Simulation summary

DFT-r2SCAN gives w-GaN:B with B at 8.33% of cation sites ((0001) film at -1% biaxial strain, one quasi-random Ga44B4N48 cell, single domain) (remark: the same calculation in r2SCAN+rVV10 missed its lab check) an effective piezoelectric coefficient d33,f of a clamped film along the film normal of 0.78 pm/V.